{"formula": "a-In–Ga–Zn–O with cation ratio In:Ga:Zn = 1:4:1", "case": "O atom (bonded to 2 Ga and 1 Zn at 1.81 to 1.94 Å) (the lower in coupling of 2 such), quenched structure 4, no defects", "xc": "LAK on r²SCAN geometries", "remark": "such values missed their lab check; a learned potential made the glass", "quadrupole coupling C_Q of ¹⁷O [MHz]": 4.42}
{"formula": "MoP", "sg": "P-6m2", "case": "Mn dopant on a Mo site (MnMo)", "xc": "PBEsol on r²SCAN geometries", "magnetic moment of Mn [μB]": 1.59}
{"formula": "amorphous In-Ga-Zn oxide (In:Ga:Zn = 3:1:2)", "case": "O atom (bonded to 3 In and 1 Zn; 3.77 Å from the defect) at interstitial H (charge +1; as a hydroxyl; nearest metals Zn at 2.4 Å, Zn at 2.5 Å, Zn at 2.7 Å, Zn at 2.8 Å and Ga at 3.1 Å)", "xc": "DFT (r2SCAN)", "remark": "such values missed their lab check; a learned potential made the glass", "quadrupole coupling C_Q of ¹⁷O [MHz]": -2.52, "field-gradient asymmetry η": 0.10}
{"formula": "atomic F on the Si/Ti-terminated C54-TiSi2(131) surface", "case": "axes a < b < c, 1.4 F atoms/nm², most stable site", "xc": "r²SCAN+rVV10 on rescaled rev-vdW-DF2 geometries", "remark": "the same calculation in rev-vdW-DF2 missed its lab check on pure metals", "adsorption energy (F taken from gaseous HF minus ½ H2, negative if exothermic) [eV]": -2.14}
{"formula": "interstitial H near the Si3N4/GaN(1-100) interface", "case": "z = 1.3 Å into a-Si3N4 (z = 0 at interface 2), nearest bonded atoms 1 N at q = +1 and 1 Si at q = -1", "xc": "hybrid DFT (HSE06)", "remark": "one site in one model; one charge is only metastable; the H stays a proton, with its electrons on the stack's own atoms; its depth differs with its charge; this method missed its lab check", "transition level above valence band of GaN (+1/0) [eV]": 5.12, "transition level below conduction band of GaN (+1/0) [eV]": -1.91, "transition level above valence band of amorphous Si3N4 (+1/0) [eV]": 4.12, "transition level below conduction band of amorphous Si3N4 (+1/0) [eV]": 0.32}
{"formula": "electrode reaction [MoOF(OH)3(H2O)]⁻ + H⁺ + e⁻ ⇄ [MoF(OH)4(H2O)]⁻ (aqueous)", "xc": "ωB97M-V/C-PCM//B3LYP-D4 with no outer waters", "remark": "the same calculation in ωB97M-V/SMD missed its lab check", "standard reduction potential vs SHE [V]": -0.50}
{"formula": "adsorbed CH3OH → adsorbed CH3O + adsorbed H on Ru(10-15) bearing 1.2 adsorbed chd per nm²", "case": "1.69 nm² cell, chd: 1,3-cyclohexadiene", "xc": "optB88-vdW//rev-vdW-DF2", "remark": "the same calculation in rev-vdW-DF2 missed its lab check on clean surfaces' barriers", "activation barrier from the adsorbed reactant [eV]": 0.59, "reverse activation barrier from the separately adsorbed products [eV]": 1.47}
{"formula": "bare InP(110)", "case": "Si atom (in Cl3Si; bonded to 3 Cl, and to In of the surface) of the adsorbed product of the step Si2Cl6 → SiCl3* + SiCl3* (SiCl3 = trichlorosilyl), coverage 0.68 per nm²", "xc": "HSE06 ΔSCF on r²SCAN+rVV10 geometries", "remark": "not checked against measurements; the product may have lower forms", "core-level Si 2p3/2 binding-energy shift (relative to Si bonded to 3 Cl and Si in gaseous Si2Cl6) [eV]": -2.30}
{"formula": "Ti", "sg": "P6_3/mmc", "case": "Cl trapped at a vacancy, equilibrium vacancies, 1 bar HCl + 1 bar H2, compound formation excluded", "xc": "DFT (r2SCAN)", "remark": "not checked against measurements", "log10 of the solubility in Cl atoms per host atom (100 °C)": -24.6, "log10 of the solubility in Cl atoms per host atom (400 °C)": -15.5, "log10 of the solubility in Cl atoms per host atom (800 °C)": -11.2}
{"formula": "reaction SiCH3* + H* → CH4* + Si* on Mo/Si-terminated tetragonal MoSi2(110)", "xc": "harmonic transition-state theory on rev-vdW-DF2", "remark": "this method missed its lab check on barriers", "log10 of the forward rate constant in s⁻¹ (200 °C, per site at unit coverages)": -11.3, "log10 of the forward rate constant in s⁻¹ (300 °C, per site at unit coverages)": -7.1, "log10 of the forward rate constant in s⁻¹ (400 °C, per site at unit coverages)": -4.2, "log10 of the backward rate constant in s⁻¹ (300 °C, per site at unit coverages)": -6.4}
{"formula": "4L WS2 (AbA-CaC-BcB-CbC)", "case": "stacking order: bottom → top, anions: uppercase", "xc": "rev-vdW-DF2", "remark": "not checked against measurements; this method probably binds layers somewhat too strongly", "interlayer binding energy (per interface) [meV/Å²]": 22.61}
{"formula": "4-layer stack of BN in Ab Ca Ab Bc stacking", "case": "stacking order: bottom → top, anions: uppercase", "xc": "rev-vdW-DF2", "remark": "not checked against measurements; this method probably binds layers somewhat too strongly", "interlayer binding energy (per interface) [meV/Å²]": 21.15}
{"formula": "a bilayer of GaSe-type Ga2SSe (Se-Ga-Ga-S from the bottom) on SnS2 in AbC BccB stacking", "case": "sites lettered from the bottom, anions in capitals, strained to a common lattice", "xc": "r²SCAN+rVV10", "remark": "not checked against measurements", "valence band maximum relative to the vacuum above (at 0.24 of the way from Γ to K) [eV]": -6.303, "share of the valence band maximum on layer 1 from the bottom [%]": 7, "share of the valence band maximum on layer 2 from the bottom [%]": 93, "conduction band minimum relative to the vacuum above (at M) [eV]": -5.362, "share of the conduction band minimum on layer 1 from the bottom [%]": 98, "share of the conduction band minimum on layer 2 from the bottom [%]": 2}
{"formula": "AlP (F-43m) with Mg on 3.12% of the Al sites (7.6×10²⁰ cm⁻³)", "case": "periodic array of neutral dopants, at the undoped r2SCAN lattice, no spin-orbit coupling", "xc": "LAK on r²SCAN geometries", "remark": "not checked against measurements", "shift on doping of the lowest level into which the valence band edge splits [eV]": -0.390, "spectral weight of the lowest level into which the valence band edge splits [%]": 10, "shift on doping of the second-lowest level into which the valence band edge splits [eV]": 0.092, "spectral weight of the second-lowest level into which the valence band edge splits [%]": 89}
{"formula": "adsorbate-free monoclinic HfO2(-111)", "case": "one impact of a neutral 50 eV Xe atom, perpendicular incidence, aimed 0.1 Å off the highest Hf atom, path 1.69 Å from O (at the top) and 0.10 Å from Hf (0.9 Å below the top), substrate at 0 K, at maximum force on the projectile", "xc": "r²SCAN molecular dynamics", "remark": "one trajectory, not a mean", "force on the projectile [eV/Å]": 99.1, "distance from the projectile to the nearest Hf atom [Å]": 1.69, "depth of the projectile (below the host's highest atom, negative above it) [Å]": -0.65, "kinetic energy of the projectile [eV]": 8.95}
{"formula": "monoclinic ZrO2", "sg": "P21/c", "case": "S on O's site, charge +1, spin 1/2, on the O site with 3 Zr at a mean 2.09 Å, about C1 symmetry, nucleus: O with 3 Zr at 2.07 to 2.17 Å, 3.03 Å from the atom with the most spin", "xc": "hybrid DFT (HSE06)", "remark": "this charge is never the stable one", "net p spin on the atom (in its PAW sphere) [electrons]": 0.019}
{"formula": "the reaction CoCp(CO)2* → CoCp(CO)* + CO* on Si-terminated CoSi2(111) precovered with 2.0 (Cp) per nm²", "case": "1.49 nm² cell", "xc": "harmonic transition-state theory on rev-vdW-DF2", "remark": "this method missed its lab check on clean surfaces' barriers; the layer rearranges into a higher form than its reference, and a lower one may exist; the search may have missed a lower arrangement of the layer; may be too fast, as any rise to the separated fragments isn't counted", "log10 of the forward rate constant in s⁻¹ (200 °C)": 5.6, "log10 of the forward rate constant in s⁻¹ (300 °C)": 7.0, "log10 of the forward rate constant in s⁻¹ (400 °C)": 7.9, "log10 of the reaction probability per collision from the gas (300 °C, if the layer doesn't block it)": -1.5}
{"formula": "rutile (TiO2)", "case": "Ir dopant on a Ti site (IrTi), spin magnetic moments of 3 and 2 μB in charge states +2 and +1, respectively", "xc": "DD-r²SCAN + one-dimensional multiphonon theory with HSE06 coupling", "remark": "depends on the cell's size; from an extrapolated curve; other routes probably dominate; such values missed their lab check badly, and real capture can be far faster", "direct multiphonon capture cross-section at 300 K (electron capture at charge +2) [cm²]": 1.8e-21}
{"formula": "transition state of the gas-phase ligand exchange Ti(N(CH3)2)4 + Al(CH3)2Cl → Ti(N(CH3)2)3Cl + Al(N(CH3)2)(CH3)2", "case": "along the singlet reaction coordinate", "xc": "ωB97X-D3(BJ)", "Ti-N distance (breaking bond) [Å]": 3.38, "Ti-N Mayer bond order (breaking bond)": 0.06, "Al-Cl distance (breaking bond) [Å]": 2.39, "Al-Cl Mayer bond order (breaking bond)": 0.44, "Ti-Cl distance (forming bond) [Å]": 2.39, "Ti-Cl Mayer bond order (forming bond)": 0.67}
{"formula": "SiClI3(ads) → SiI3(ads) + Cl(ads) on NiSi(010) (Ni/Si termination, b < a < c)", "xc": "harmonic transition-state theory on rev-vdW-DF2", "remark": "this method missed its lab check on barriers; an adsorbate has partly split; it probably has a faster way to split; only an estimate, as no saddle converged; a reactant or product has no intact minimum", "log10 of the backward rate constant in s⁻¹ (300 °C, per site at unit coverages)": 3.1}
{"formula": "alpha-Al2O3", "sg": "R-3c", "case": "C on O's site next to Hf on Al's site, charge 0, spin 1/2, about C1 symmetry, nucleus: O with 4 Al at 1.86 to 1.97 Å, 2.63 Å from the atom with the most spin", "xc": "DD-PBE0 on HSE06 geometries", "isotropic ¹⁷O hyperfine coupling a [MHz]": -25.4, "axial ¹⁷O hyperfine coupling b (A∥ = a + 2b) [MHz]": -5.40, "quadrupole coupling eQVzz/h of ¹⁷O [MHz]": 2.19, "net spin on the atom (in its Voronoi cell) [electrons]": 0.035}
{"formula": "otherwise H-terminated 4H-SiC(0001)", "case": "reaction SiH3CH3(g) → SiH2CH3* + H* (dissociative adsorption) at two neighbouring top atoms (bare Si and bare Si), cell cross-section 0.98 nm² parallel to the surface", "xc": "ωB97M-V//r²SCAN+rVV10", "remark": "not checked against measurements; its electronic state is in doubt", "reaction energy (from the separated reactants to the product) [eV]": -3.42}
{"formula": "one HCl molecule on free-standing graphene with a 16-atom hole (four rings, fused as in pyrene) whose 10 rim atoms are replaced by O", "case": "in the van der Waals well", "xc": "r²SCAN+rVV10", "largest displacement of an atom of the sheet [Å]": 0.01, "net spin moment [μB]": 0.00}
{"formula": "Co monomer on Ag(100)", "xc": "DFT (PBEsol)", "remark": "the same calculation in r2SCAN+rVV10 missed its lab check on metal adatoms", "adsorption energy from the free atom (negative if bound) [eV]": -3.153}
{"formula": "Ga2O3 in the amorphous phase", "case": "Ga atom (neighbours O at 1.82, 1.85, 1.88 and 1.88 Å; nearest metal Ga at 2.90 Å; 3.18 Å from the defect) at an O vacancy with one H 2.5 Å away (charge 0; as H on metal; the missing O was bonded to 3 Ga; the metals nearest to the vacant site are Ga at 1.8 Å, Ga at 1.8 Å, Ga at 2.5 Å, Ga at 3.1 Å and Ga at 3.4 Å)", "xc": "DFT (r2SCAN)", "remark": "a learned potential made the glass; this form is never the stable one in HSE06", "net s spin on the atom (in its PAW sphere) [electrons]": 0.005, "net p spin on the atom (in its PAW sphere) [electrons]": 0.005, "net d spin on the atom (in its PAW sphere) [electrons]": 0.001}
{"formula": "clean RuAl(110) surface", "case": "ordered monolayer of the phosphonic acid C10H6F17O3P (R-PO(OH)2 → RPO3H* + ½ H2, R = 1H,1H,2H,2H-perfluorodecyl), 3.19 molecules/nm², 2 per cell", "xc": "optB88-vdW on rev-vdW-DF2 geometries", "remark": "this kind of calculation missed its lab check; r2SCAN+rVV10's magnetism here may be an artefact; such changes were mostly too negative; noisy by about 0.05 eV", "change in work function on coating [eV]": -0.08}
{"formula": "diamond cubic Si", "sg": "Fd-3m", "case": "complex of Ge on a lattice site and Au on a lattice site (GeSi–AuSi), charge 0, spin 3/2, about C3v symmetry, nucleus: Si with 3 Si at 2.34 Å and 1 Au at 2.42 Å, 2.42 Å from the atom with the most spin, mean of 3 alike", "xc": "hybrid DFT (HSE06)", "remark": "the ground state is unsure; the isotropic part lacks core polarization", "isotropic ²⁹Si hyperfine coupling a [MHz]": -34.2, "axial ²⁹Si hyperfine coupling b (A∥ = a + 2b) [MHz]": -11.5}
{"formula": "ordered Hf0.5Zr0.5O2", "sg": "Pc", "case": "complex of H in an interstitial position and a Ta dopant on a Hf site (H_i–Ta_Hf), μ_tot(q = +1) = 1 μB, μ_tot(q = 0) = 0 μB, q = +1 in a metastable atomic configuration", "xc": "HISS", "remark": "one charge is never the lowest (negative U); this method missed its lab check", "transition level above valence band (+1/0) [eV]": 3.79, "transition level below conduction band (+1/0) [eV]": 2.71}
{"formula": "ferroelectric o-phase (Pca21) Hf0.5Zr0.5O2 (001) layer between two grounded O-terminated RuO2 (100) contacts", "case": "8 cation planes thick, ordered alloy, rutile RuO2 strained to fit the film, abrupt single-domain model, polarization counted from cubic fluorite, with 1/2 O added and 1/2 H added for each outermost cation at its top interface, polarized toward the top interface, at the interface that the polarization points toward", "xc": "r²SCAN+rVV10", "remark": "not checked against measurements; the film reconstructed here", "distance from the film's outermost cations to the electrode's first plane [Å]": 1.78, "buckling of the electrode's first plane [Å]": 0.60, "Bader charge of the nearer half of the electrode [e/nm²]": -1.36, "mean Bader charge of the film's outermost H [e]": 0.66, "mean Bader charge of the film's outermost O [e]": -1.21, "greatest height of the film's H beyond its outermost cations [Å]": 1.71}
{"formula": "aqueous [WO3(C6H5O)(OH)]²⁻", "case": "distorted trigonal bipyramidal, singlet, ligand bound by 1 phenolic O; ligand, in any protonation state: phenolate", "xc": "ωB97M-V/SMD//B3LYP-D4 with no outer waters", "HOMO energy [eV]": -7.831, "LUMO energy (may be a diffuse state) [eV]": 1.056, "continuum solvation energy [kJ/mol]": -826.8, "dipole moment (about the center of mass) [D]": 9.15}
{"formula": "SiO2", "sg": "P4_12_12", "case": "α-cristobalite, shear on (010) along [100], other stresses relaxed", "xc": "DFT (PBEsol)", "true shear stress (at 1.4% shear strain) [GPa]": 0.36, "true shear stress (at 3.5% shear strain) [GPa]": 0.91, "true shear stress (at 7% shear strain) [GPa]": 1.80, "true shear stress (at 10.5% shear strain) [GPa]": 2.67, "true shear stress (at 14% shear strain) [GPa]": 3.51, "true shear stress (at 17.5% shear strain) [GPa]": 4.33}
{"formula": "the transition state of the gas-phase protolysis MoO(NH2)2Cl2 + NH3 → MoO(NH2)3Cl + HCl", "case": "singlet path, step 1 of 2", "xc": "ωB97X-D3(BJ)", "H-Cl distance (bond that the reaction forms) [Å]": 1.99, "H-Cl Mayer bond order (bond that the reaction forms)": 0.25}